Computed values

harmonic transition-state theory on optB88-vdW//rev-vdW-DF2 gives SiHBr3* → SiHBr2* + Br* on the Si-terminated TaSi2(10-12) surface (remark: the same calculation in rev-vdW-DF2 missed its lab check on barriers; a lower path, on which other bonds change too, may exist) a log10 of the forward rate constant in s⁻¹ (200 °C) of 8.3, a log10 of the forward rate constant in s⁻¹ (300 °C) of 9.0, a log10 of the forward rate constant in s⁻¹ (400 °C) of 9.5, a log10 of the backward rate constant in s⁻¹ (300 °C, per site at unit coverages) of 0.1 and a log10 of the reaction probability per collision from the gas (300 °C) of -2.8.
harmonic transition-state theory on RPBE//rev-vdW-DF2 gives RuCl2(CO)3* + SiCl3* → RuCl(CO)3* + SiCl4* on Ru/Si-terminated RuSi(110) (CsCl-type) (remark: only an estimate, as no saddle converged; further bonds break past the saddle) a log10 of the forward rate constant in s⁻¹ (200 °C, per site at unit coverages) of 6.4, a log10 of the forward rate constant in s⁻¹ (300 °C, per site at unit coverages) of 7.6, a log10 of the forward rate constant in s⁻¹ (400 °C, per site at unit coverages) of 8.4 and a log10 of the backward rate constant in s⁻¹ (300 °C, per site at unit coverages) of 10.5.
harmonic transition-state theory on optB88-vdW//rev-vdW-DF2 gives the reaction Zr(MeCp)* → Zr(cyclo[C(CH2)CHCHCHCH])* + H* on Si-terminated ZrSi2(021) (axes c < a < b) (remark: the same calculation in rev-vdW-DF2 missed its lab check on barriers; the barrier may be too low, as DFT didn't follow the whole path) a log10 of the forward rate constant in s⁻¹ (200 °C) of 0.7, a log10 of the forward rate constant in s⁻¹ (300 °C) of 2.8, a log10 of the forward rate constant in s⁻¹ (400 °C) of 4.3 and a log10 of the backward rate constant in s⁻¹ (300 °C, per site at unit coverages) of 2.4.
harmonic transition-state theory on optB88-vdW//rev-vdW-DF2 gives the reaction Rh(acac)(CO)2* → Rh(CH3C(O)CHC(CH2)O)(CO)2* + H* on Rh(111) precovered with 1.3 acac per nm² (1.57 nm² cell, acac: acetylacetonate) (remark: the same calculation in rev-vdW-DF2 missed its lab check on clean surfaces' barriers; may be too fast, as any rise to the separated fragments isn't counted) a log10 of the forward rate constant in s⁻¹ (200 °C) of 7.9, a log10 of the forward rate constant in s⁻¹ (300 °C) of 8.8, a log10 of the forward rate constant in s⁻¹ (400 °C) of 9.4 and a log10 of the reaction probability per collision from the gas (300 °C, if the layer doesn't block it) of 0.0.
harmonic transition-state theory on optB88-vdW//rev-vdW-DF2 predicts that the decomposition of surface-bound Al(CH3)2ClF to surface-bound Al(CH3)ClF and CH3 on aluminum-terminated Al3Ta(110) (remark: the same calculation in rev-vdW-DF2 missed its lab check on barriers) has a log10 of the forward rate constant in s⁻¹ (200 °C) of 1.5, a log10 of the forward rate constant in s⁻¹ (300 °C) of 3.2, a log10 of the forward rate constant in s⁻¹ (400 °C) of 4.5 and a log10 of the backward rate constant in s⁻¹ (300 °C, per site at unit coverages) of 1.9.
harmonic transition-state theory on RPBE//rev-vdW-DF2 predicts that chlorine transfer from adsorbed SiClOH to the Si-terminated (10-11) surface of hexagonal MoSi2 to form adsorbed SiOH has a log10 of the forward rate constant in s⁻¹ (200 °C) of 10.1, a log10 of the forward rate constant in s⁻¹ (300 °C) of 10.8, a log10 of the forward rate constant in s⁻¹ (400 °C) of 11.2 and a log10 of the backward rate constant in s⁻¹ (300 °C, per site at unit coverages) of 7.8.
harmonic transition-state theory on optB88-vdW//rev-vdW-DF2 gives the reaction SiF* + H* → HF* + Si* on Co/Si-terminated CoSi(100) (remark: the same calculation in rev-vdW-DF2 missed its lab check on barriers) a log10 of the forward rate constant in s⁻¹ (200 °C, per site at unit coverages) of -2.7, a log10 of the forward rate constant in s⁻¹ (300 °C, per site at unit coverages) of 0.1, a log10 of the forward rate constant in s⁻¹ (400 °C, per site at unit coverages) of 2.1 and a log10 of the backward rate constant in s⁻¹ (300 °C, per site at unit coverages) of 9.7.
harmonic transition-state theory on RPBE//rev-vdW-DF2 gives CH2CCHCCH* → CH2CCH* + CHC* on Mo(111) a log10 of the forward rate constant in s⁻¹ (200 °C) of 7.3, a log10 of the forward rate constant in s⁻¹ (300 °C) of 8.4, a log10 of the forward rate constant in s⁻¹ (400 °C) of 9.1, a log10 of the backward rate constant in s⁻¹ (300 °C, per site at unit coverages) of -0.2 and a log10 of the reaction probability per collision from the gas (300 °C) of 0.0.
harmonic transition-state theory on RPBE//rev-vdW-DF2 predicts that the dissociation of Si(CH3)2(OC(CH3)(CHC(CH3)(O)))* into acac* and Si(CH3)2* on the Ni(111) surface (acac: acetylacetonate) has a log10 of the forward rate constant in s⁻¹ (200 °C) of 6.8, a log10 of the forward rate constant in s⁻¹ (300 °C) of 7.9, a log10 of the forward rate constant in s⁻¹ (400 °C) of 8.7 and a log10 of the backward rate constant in s⁻¹ (300 °C, per site at unit coverages) of 8.4.
harmonic transition-state theory on optB88-vdW//rev-vdW-DF2 gives the reaction RuCp2* + H* → Ru(Cp)* + CpH* on Ru(10-11) (remark: the same calculation in rev-vdW-DF2 missed its lab check on barriers; the path may rise further; a lower path, on which other bonds change too, may exist; only an estimate, as no saddle converged) a log10 of the forward rate constant in s⁻¹ (200 °C, per site at unit coverages) of -3.2, a log10 of the forward rate constant in s⁻¹ (300 °C, per site at unit coverages) of -0.4, a log10 of the forward rate constant in s⁻¹ (400 °C, per site at unit coverages) of 1.6 and a log10 of the backward rate constant in s⁻¹ (300 °C, per site at unit coverages) of -20.3.
harmonic transition-state theory on RPBE//rev-vdW-DF2 gives the reaction Al(CH3CH(CH2)CH3)3Cl* + TiCl3* → Al(CH3CH(CH2)CH3)2Cl* + Ti(CH3CH(CH2)CH3)Cl3* on Al-terminated γ-TiAl(110) (remark: may include the slab's own magnetism) a log10 of the forward rate constant in s⁻¹ (200 °C, per site at unit coverages) of 3.2, a log10 of the forward rate constant in s⁻¹ (300 °C, per site at unit coverages) of 4.8 and a log10 of the forward rate constant in s⁻¹ (400 °C, per site at unit coverages) of 5.9.
harmonic transition-state theory on RPBE//rev-vdW-DF2 gives CH2* → CH* + H* on the Si-terminated CoSi2(111) surface a log10 of the forward rate constant in s⁻¹ (200 °C) of -3.6, a log10 of the forward rate constant in s⁻¹ (300 °C) of -0.7, a log10 of the forward rate constant in s⁻¹ (400 °C) of 1.4 and a log10 of the backward rate constant in s⁻¹ (300 °C, per site at unit coverages) of 6.4.
harmonic transition-state theory on RPBE//rev-vdW-DF2 gives the dissociation of adsorbed CH2CCHCCH2 into adsorbed CH2CCHCCH and H on the Al/Ni-terminated NiAl(110) surface a log10 of the forward rate constant in s⁻¹ (200 °C) of 1.7, a log10 of the forward rate constant in s⁻¹ (300 °C) of 3.7, a log10 of the forward rate constant in s⁻¹ (400 °C) of 5.1 and a log10 of the backward rate constant in s⁻¹ (300 °C, per site at unit coverages) of 5.1.
harmonic transition-state theory on rev-vdW-DF2 gives the reaction Co(tmeda)Cl2* → CoCl2* + tmeda* on Al/Co-terminated CoAl(110) (tmeda: tetramethylethylenediamine) (remark: this method missed its lab check on barriers; only an estimate, as no saddle converged) a log10 of the forward rate constant in s⁻¹ (200 °C) of 7.3, a log10 of the forward rate constant in s⁻¹ (300 °C) of 8.4, a log10 of the forward rate constant in s⁻¹ (400 °C) of 9.2, a log10 of the backward rate constant in s⁻¹ (300 °C, per site at unit coverages) of 6.1 and a log10 of the reaction probability per collision from the gas (300 °C) of 0.0.
harmonic transition-state theory on r2SCAN+rVV10//rev-vdW-DF2 predicts that the reaction W(N(CH3)2)* → W(CH3NCH2)* + H* on Si-terminated tetragonal WSi2(112) (remark: the same calculation in rev-vdW-DF2 missed its lab check on barriers; the barrier may be too low, as DFT didn't follow the whole path) has a log10 of the forward rate constant in s⁻¹ (200 °C) of 4.2, a log10 of the forward rate constant in s⁻¹ (300 °C) of 5.7, a log10 of the forward rate constant in s⁻¹ (400 °C) of 6.7 and a log10 of the backward rate constant in s⁻¹ (300 °C, per site at unit coverages) of 4.3.
harmonic transition-state theory on r2SCAN+rVV10//rev-vdW-DF2 predicts that the dissociation of adsorbed cyclo[C(CH2CH3)(SiH2)CHCHCHCH] into adsorbed EtCp and SiH2 on the Si-terminated (111) surface of NiSi2 (remark: the same calculation in rev-vdW-DF2 missed its lab check on barriers) has a log10 of the forward rate constant in s⁻¹ (200 °C) of 1.7, a log10 of the forward rate constant in s⁻¹ (300 °C) of 3.7, a log10 of the forward rate constant in s⁻¹ (400 °C) of 5.1 and a log10 of the backward rate constant in s⁻¹ (300 °C, per site at unit coverages) of 1.4.
harmonic transition-state theory on rev-vdW-DF2 gives dissociation of adsorbed SiCl3F into adsorbed SiCl2F and an adsorbed Cl atom on Si-terminated PtSi(011) (axes b < a < c) (remark: this method missed its lab check on barriers) a log10 of the forward rate constant in s⁻¹ (200 °C) of 7.8, a log10 of the forward rate constant in s⁻¹ (300 °C) of 8.6, a log10 of the forward rate constant in s⁻¹ (400 °C) of 9.1, a log10 of the backward rate constant in s⁻¹ (300 °C, per site at unit coverages) of -3.4 and a log10 of the reaction probability per collision from the gas (300 °C) of -4.6.
harmonic transition-state theory on optB88-vdW//rev-vdW-DF2 predicts that HCl(ads) → Cl(ads) + H(ads) over Ir(111) at 5.8 nm⁻² CO precoverage (1.03 nm² of surface per periodic cell) (remark: the same calculation in rev-vdW-DF2 missed its lab check on clean surfaces' barriers) has a log10 of the forward rate constant in s⁻¹ (200 °C) of 10.9, a log10 of the forward rate constant in s⁻¹ (300 °C) of 11.0, a log10 of the forward rate constant in s⁻¹ (400 °C) of 11.0 and a log10 of the backward rate constant in s⁻¹ (300 °C, per site at unit coverages) of 5.1.
harmonic transition-state theory on RPBE//rev-vdW-DF2 predicts that dissociation of adsorbed CH2CHCH2 into adsorbed CH2CCH2 and an adsorbed H atom on Si-terminated IrSi(011) (axes b < a < c) has a log10 of the forward rate constant in s⁻¹ (200 °C) of -0.1, a log10 of the forward rate constant in s⁻¹ (300 °C) of 2.2, a log10 of the forward rate constant in s⁻¹ (400 °C) of 3.9 and a log10 of the backward rate constant in s⁻¹ (300 °C, per site at unit coverages) of 8.0.
harmonic transition-state theory on RPBE//rev-vdW-DF2 gives the transformation of surface-bound Ta(NH)Cl into surface-bound Ta(HCl)N on the nitrogen-terminated (10-11) face of epsilon-TaN (remark: only an estimate, as no saddle converged) a log10 of the forward rate constant in s⁻¹ (200 °C) of -15.3, a log10 of the forward rate constant in s⁻¹ (300 °C) of -10.2, a log10 of the forward rate constant in s⁻¹ (400 °C) of -6.7 and a log10 of the backward rate constant in s⁻¹ (300 °C) of 10.5.
harmonic transition-state theory on optB88-vdW//rev-vdW-DF2 gives SiClOH* → SiOH* + Cl* on the Si-terminated Mo5Si3(110) surface (remark: the same calculation in rev-vdW-DF2 missed its lab check on barriers) a log10 of the forward rate constant in s⁻¹ (200 °C) of 4.4, a log10 of the forward rate constant in s⁻¹ (300 °C) of 5.8, a log10 of the forward rate constant in s⁻¹ (400 °C) of 6.8 and a log10 of the backward rate constant in s⁻¹ (300 °C, per site at unit coverages) of 3.6.
harmonic transition-state theory on rev-vdW-DF2 gives AlCl3F* → AlCl3* + F* on the Al-terminated RuAl(100) surface (remark: this method missed its lab check on barriers) a log10 of the forward rate constant in s⁻¹ (200 °C) of 6.2, a log10 of the forward rate constant in s⁻¹ (300 °C) of 7.5, a log10 of the forward rate constant in s⁻¹ (400 °C) of 8.4 and a log10 of the backward rate constant in s⁻¹ (300 °C, per site at unit coverages) of 9.6.
harmonic transition-state theory on rev-vdW-DF2 gives the reaction Ti(C6H6)* → Ti(cyclo[CCHCHCHCHCH])* + H* on N/Ti-terminated TiN(100) (remark: this method missed its lab check on barriers) a log10 of the forward rate constant in s⁻¹ (200 °C) of -2.5, a log10 of the forward rate constant in s⁻¹ (300 °C) of 0.1, a log10 of the forward rate constant in s⁻¹ (400 °C) of 1.9 and a log10 of the backward rate constant in s⁻¹ (300 °C, per site at unit coverages) of 8.2.
harmonic transition-state theory on optB88-vdW//rev-vdW-DF2 predicts that the dissociation of adsorbed NH2NH into adsorbed NH2N and H on the Hf/N-terminated HfN(100) surface (remark: the same calculation in rev-vdW-DF2 missed its lab check on barriers; the program warned about an electronic state) has a log10 of the forward rate constant in s⁻¹ (200 °C) of -5.3, a log10 of the forward rate constant in s⁻¹ (300 °C) of -2.2, a log10 of the forward rate constant in s⁻¹ (400 °C) of 0.0 and a log10 of the backward rate constant in s⁻¹ (300 °C, per site at unit coverages) of 1.1.